First-principles data

F-43m phase of SiGe with Mn-for-Si substitution at 6.25% of the Si positions (doping level 1.5×10²¹ cm⁻³), ordered alloy, periodic array of neutral dopants, at the undoped r2SCAN lattice, no spin-orbit coupling by LAK on r2SCAN geometries (remark: not checked against measurements; its carriers are neither clearly free nor bound; the valence band edge is ill-defined) → calculated mean energy of the majority-spin Mn d level in the gap above the valence band edge 0.050 eV, calculated bottom edge of the Mn d level (majority spin) in the gap relative to the VBM -0.10 eV, calculated upper edge of the majority-spin manganese d level in the band gap above the valence-band maximum 0.24 eV, occupation of the Mn d level in the gap, majority spin 73 %, Mn character of the majority spin in-gap Mn d level 28 %
Si28B6P4O75 glass (a borophosphosilicate with Si, B and P in the atomic proportions 14:3:2), reaction B-O + CH3OH → B-OCH3 + H-O of one molecule with one B-O bond, at one 1.35 Å bond picked as typical, with the attacked B bonded to 3 O, and the leaving O to 1 B and 1 Si at an angle of 149° to the bond by rev-vdW-DF2 on r2SCAN+rVV10 geometries (remark: barely checked against measurements; the glass is a bond-switching model; probably about 0.2 eV too low, to judge by coupled cluster on molecules; the attacked bond doesn't fully break) → activation barrier ΔE‡ referenced to the molecule's most stable precursor state at the bond 1.21 eV
bare Si0.5Ge0.5(100), with buckled dimers (p(2×2)), F atom (in F5W; bonded to W; F-W 1.86 Å) of reacted WF6 (split into F5W (on Ge and Si) and F (on Si)), coverage 0.82 per nm² by PBEsol ΔSCF on r2SCAN+rVV10 geometries (remark: not checked against measurements; one random arrangement of the alloy; other products may be lower; less sure, as electrons probably drifted into a level that the hole pulls down) → ΔBE(F 1s) vs. F bonded to W in WF6(g) -3.81 eV
the aqueous cleavage of the Si-O bond of Si(OH)3-OSi(NH2)3 (a cluster model of silicon oxynitride) by HF, 3 further explicit waters, etchant at 1 mol/L, associative path by ωB97M-V/C-PCM//B3LYP-D4 (remark: this method missed its lab check; the change with temperature is unreliable) → log10 of the Eyring rate constant per bond (s⁻¹) at 80 °C and 1 M etchant 6.5
tetragonal Pt2Si (diplatinum silicide) [I4/mmm, No. 139], free-standing 1.29 nm thick (001) film, 9 atomic layers, both faces Si-terminated by PBEsol + non-self-consistent spin-orbit coupling on rescaled r2SCAN geometries → density of states at the Fermi level 0.346 states/(eV atom)
Cu4 cluster adsorbed on clean IrO2(110), lowest form found, unreacted with the surface by DFT (PBEsol) (remark: the same calculation in r2SCAN+rVV10 missed its lab check; may include a change of the surface itself; the thin slab distorts) → energy gain per atom on clustering of isolated adatoms (positive if clustering is favourable) 0.54 eV, ΔE for detaching one adatom to infinite separation on the surface 1.01 eV
cubic Al3Sc (scandium trialuminide) [Pm-3m, No. 221], L12 structure, in compression along [110], other stresses relaxed by DFT (PBEsol) (remark: past the first instability in r2SCAN) → true compressive stress at 30% compression 206.4 GPa
clean (001)-oriented C54 TiSi2 surface, C atom (bonded to H and 2 C, and to Si of the surface) of intact adsorbed RuCp2, coverage 0.64 per nm² by r2SCAN ΔSCF on r2SCAN+rVV10 geometries (remark: its lab check passed, but had no case like this; the thin slab distorts; the surface is metastable, as it has a lower form; partly dissociated, with a bond stretched by over 18%; a bond of the surface opens) → C 1s core-level binding energy relative to E_F (calibrated against one experimental peak) 284.18 eV
Ag atom occupying an W site in amorphous W39Si23N38, mean over sites by r2SCAN meta-GGA (remark: not checked against measurements; a learned potential made the glass; only 1 site gave a value; sites were chosen for an easy hop of the host's atom) → attractive interaction energy with a neighbouring W vacancy (negative if repulsive) 1.33 eV, E_a(vacancy hop) − E_a(W self-hop), from barrier difference minus vacancy binding -1.85 eV
rhombohedral Bi2Te3 [R-3m], P on Te's site, on the 6c site with 3 Bi + 2 Te neighbours at a mean 3.36 Å, in the growth that favours it most, with chemical potentials relative to the elements of 0 eV for P and -0.45 eV for Te by r2SCAN+rVV10 with HSE06 band edges + a hydrogenic model with r2SCAN's band mass (remark: not converged with the cell's size; not checked against measurements) → charge-state 0 formation energy (E_F at the VB maximum) 1.10 eV
layered Ruddlesden-Popper perovskite Sr4Ti3O10, (001) film clamped to the lattice of SrRuO3, space group I4/mmm, the ideal Ruddlesden-Popper cell's axes a ≤ b by r2SCAN+rVV10 (remark: this method missed its lab check; functionals disagree on whether it's polar; r2SCAN+rVV10 missed a lab check of how strain shifts anatase's soft mode) → fraction of the a-axis ionic permittivity due to the soft mode 0.89, soft-mode share of the b-axis lattice permittivity 0.89
(Ge, Ce):ZrO2, antipolar orthorhombic Pbca, Ge/(all cations) = 6.25%, Ce/(all cations) = 6.25%, stress-free, one quasi-random Zr28Ge2Ce2O64 cell by r2SCAN+rVV10 → unit-cell volume per cation site 33.74 Å3
4H-carborundum, O_C-Ti_Si associate, 4H polytype, charge +1, spin 1/2, on the hexagonal site of C and the quasi-cubic site of Si, about Cs symmetry by HSE06 hybrid DFT → net spin magnetization summed over all C sites 0.03 electrons, net spin magnetization summed over all O sites 0.04 electrons, net spin magnetization summed over all Si sites 0.08 electrons, net spin magnetization summed over all Ti sites 0.86 electrons
vitreous La2Si2O7, one He atom by rev-vdW-DF2 on r2SCAN+rVV10 geometries (remark: not checked against measurements; a learned potential made the glass) → solution energy at the most stable site (relative to the free gas, negative if bound, median of 5 cells) 0.05 eV
non-polar orthorhombic (Pbcn) Hf0.5Zr0.5O2 with Sc on 9.38% of the cation sites and V on 9.38% of the cation sites, stress-free, one quasi-random Hf13Zr13Sc3V3O64 cell by r2SCAN meta-GGA (remark: not checked against measurements) → minimum pseudocubic lattice parameter 4.898 Å, intermediate pseudo-cubic cell parameter 5.180 Å, largest pseudocubic lattice parameter 5.706 Å
a-InGaZnO (In:Ga:Zn = 3:2:1), O atom (neighbours Ga at 1.88 Å (which has 4 O), Zn at 1.97 Å (4 O), In at 2.05 Å (5 O); 2.72 Å from the defect) at an O vacancy (charge 0; the missing O was bonded to 1 In and 2 Ga; nearest metals Ga at 1.5 Å, In at 1.9 Å, Ga at 2.2 Å, Ga at 3.4 Å and Ga at 3.5 Å) by r2SCAN meta-GGA (remark: not checked against measurements; a learned potential made the glass; with the core hole its sign may differ) → O 1s XPS binding energy shift (initial-state approximation) referenced to the mean of all O sites in the defect-free film 0.21 eV, initial-state ΔBE(O 1s) vs. the same atom without the defect 0.35 eV
substitutional Mg on the Co site at the coincidence-site interface of Si-terminated CoSi2(111) and elemental Ru(0001), one solute atom per 0.86 nm², matched at 7:13 surface cells, rotated by 5.2°, Ru strained by 2% and 2% by RPBE (remark: the same calculation in r2SCAN missed its lab check; an idealized interface, with no sites tried inside the Ru; the conductor would break within itself first) → Rice-Wang change in work of separation per solute atom, solute on the CoSi2 fracture surface (negative if embrittling) -0.14 eV
H interstitial in amorphous In-Si-O (In:Si = 5:1), charge +1, as a hydroxyl whose O is bonded to In at 2.08 Å, In at 2.18 Å, In at 2.46 Å, with the next O 1.71 Å from H by r2SCAN meta-GGA (remark: a learned potential made the glass; this method's wavenumbers just missed their lab check) → harmonic O-H stretching frequency 3254 cm^-1, bond length d(O-H) 0.989 Å, net Bader charge of H 0.64 e
β-Si3N4(10-10) with surface densities of 4.5 nm⁻² NH2 and 4.5 nm⁻² NH, following replacement of 0.8 nm⁻² NH2 with F, reaction NH2(surface) + 1/2 F2(g) → F(surface) + 1/2 N2(g) + H2(g), 1.32 nm² cell by rev-vdW-DF2//r2SCAN+rVV10 (remark: not checked against measurements) → integral reaction energy at this coverage, averaged from zero coverage -2.93 eV
amorphous Ga-Zn-O with Ga:Zn = 5:1, O atom (bonded to 3 Ga; 3.21 Å from the defect) (the higher in coupling of 2 such) at an O vacancy (charge 0; the missing O was bonded to 3 Ga; nearest metals Ga at 1.6 Å, Ga at 1.6 Å, Ga at 2.9 Å, Zn at 3.7 Å and Ga at 3.7 Å) by HSE06 on r2SCAN geometries (remark: such values missed their lab check; a learned potential made the glass) → electric quadrupole coupling constant C_Q of the O-17 nucleus 6.05 MHz
amorphous In-Ga-Zn oxide (In:Ga:Zn = 2:1:1), O atom (neighbours Ga at 1.90 Å (which has 5 O), In at 2.05 Å (6 O), In at 2.07 Å (6 O)), defect-free, quenched sample 8, 1 eV broadening, energy scale calibrated to ZnO's measured peak by r2SCAN with half a core hole (remark: such values missed their lab check; a learned potential made the glass) → O K-edge onset energy (σ = 0.25 Mb) 531.89 eV, absorption-weighted mean photon energy ⟨E⟩ at the O K edge from 528 to 548 eV 539.02 eV, O K-edge XANES peak energy (peak 1 of 2) 533.8 eV, position of the 2nd of 2 oxygen K-edge absorption peaks 539.1 eV
a single Co adatom on Cu(100) under 3% of biaxial compression by transition-state theory on r2SCAN+rVV10 (remark: not checked against measurements) → surface-diffusion hop rate per path, lowest-barrier direction, 25 °C 1300 s⁻¹, surface-diffusion hop rate per path, lowest-barrier direction, 100 °C 100000 s⁻¹, surface-diffusion hop rate per path, lowest-barrier direction, 250 °C 1.5e+07 s⁻¹, surface-diffusion hop rate per path, lowest-barrier direction, 400 °C 2.3e+08 s⁻¹
amorphous In-Zn-O with In:Zn = 2:1, O atom (bonded to 2 In and 2 Zn; 2.61 Å from the defect) at interstitial H (charge -1; as H on metal; nearest metals Zn at 2.0 Å, In at 2.0 Å, Zn at 2.0 Å, Zn at 2.3 Å and Zn at 3.1 Å) by LAK on r2SCAN geometries (remark: such values missed their lab check; a learned potential made the glass; it may ionize in a larger cell; usually not the lowest form at this charge) → electric quadrupole coupling constant C_Q of the O-17 nucleus 2.29 MHz
germanium-I, In_Ge-N_Ge associate, at the measured lattice, charge 0, atom: N with 3 Ge at 2.06 Å and 1 In at 2.34 Å, part of the defect by r2SCAN ΔSCF (remark: such values missed their lab check; one k-point can split like atoms by about 0.3 eV; less sure, as charge may have moved towards the hole) → N 1s core-level binding energy shift relative to substitutional N on the Ge site in charge state -1 1.13 eV, final-state relaxation contribution to the N 1s BE shift (reference: N on the Ge sublattice at charge -1) -0.21 eV
hexagonal Ti2AlC [P63/mmc, No. 194], point defect Mg_Al by PBEsol on r2SCAN geometries (remark: not checked against measurements) → solution energy of Mg relative to bulk Mg and bulk Al 1.23 eV
amorphous In2O3, O atom (bonded to 3 In; 3.06 Å from the defect) at an O vacancy (charge +2; the missing O was bonded to 4 In; nearest metals In at 2.5 Å, In at 2.5 Å, In at 2.5 Å, In at 2.7 Å and In at 3.5 Å) by LAK on r2SCAN geometries (remark: such values missed their lab check; a learned potential made the glass) → electric quadrupole coupling constant C_Q of the O-17 nucleus 5.36 MHz
a-InGaZnO (In:Ga:Zn = 5:1:3), O atom (neighbours Ga at 1.82 Å (which has 4 O), In at 2.11 Å (6 O), In at 2.30 Å (5 O); 3.31 Å from the defect) at an O vacancy holding one H (charge +1; as H on metal; the missing O was bonded to 4 In; nearest metals In at 2.0 Å, In at 2.0 Å, In at 2.3 Å, In at 3.6 Å and In at 3.6 Å) by r2SCAN ΔSCF (remark: not checked against measurements; a learned potential made the glass; without the cell's charged background, about 0.2 eV higher per unit of positive charge) → O 1s XPS binding energy shift vs. the mean over O atoms in the defect-free film -0.44 eV
cubic ordered Mg0.25Zn0.75Se [P-43m, No. 215], point defect Au_Mg, an ordered alloy by HSE06 hybrid DFT → d_NN(Au–Se) at q = +1 2.49 Å, Au off-site displacement, q = +1 0.24 Å, d_NN(Au–Se) at q = 0 2.54 Å, Au off-site displacement, q = 0 0.06 Å, d_NN(Au–Se) at q = -1 2.55 Å, Au off-site displacement, q = -1 0.03 Å
Al7BN8 [Cm], Gd on B's site, an ordered alloy, with the pure elements as reservoirs by rev-vdW-DF2 with HSE06 band edges (remark: not converged with the cell's size; the guest's 4f shell is frozen; not checked against measurements) → defect formation enthalpy with the Fermi energy at midgap -1.27 eV, energetically most favorable charge state, Fermi level halfway between VBM and CBM 0.00 e
pristine (010) facet of Pnma NiSi (smallest lattice constant b), surface Si atom (bonded to 4 Ni and Si, and to Pt of the adsorbate; 0.1 Å below the adsorbate-free surface's top heavy atom) beside reacted Pt(MeCp)Me3 (split into C2H6Pt (on Ni and Si), C6H7 (on Ni and Si) and CH3 (on Si)), coverage 0.89 per nm² by r2SCAN+rVV10 (remark: the thin slab distorts; the surface is metastable, as it has a lower form; other products may be lower) → distance from Si to its nearest bonded Ni neighbour 2.34 Å, longest Si-Ni bond distance 2.38 Å, d(Si–Si) 2.47 Å, length of the Si-Pt bond to the adsorbed species 2.30 Å
cubic aluminium arsenide, V_Al-H_i associate, charge 0, C3v symmetry, atom: the defect's H, with 1 As as neighbours by r2SCAN meta-GGA (remark: the ground state's spin is unsure) → Einstein frequency along the stiffest axis (all other atoms fixed) 2205 cm^-1, middle principal Einstein frequency of the atom with the rest of the lattice held fixed 548 cm^-1, lowest vibrational wavenumber from the single-atom partial Hessian (all other atoms frozen) 548 cm^-1
the reaction Ru(EtCp)2* → Ru(cyclo[C(CH2CH3)CCHCHCH])(EtCp)* + H* on Ru(10-15) precovered with 1.2 (EtCp) per nm², 1.69 nm² cell by harmonic transition-state theory on rev-vdW-DF2 (remark: this method missed its lab check on clean surfaces' barriers; an adsorbate's ring lies on the surface, and has nearly left its metal; an adsorbed state may be short-lived; may be too fast, as any rise to the separated fragments isn't counted) → log10(k_f/s⁻¹) at 200 °C 9.2, log10(k_f/s⁻¹) at 300 °C 9.8, log10(k_f/s⁻¹) at 400 °C 10.2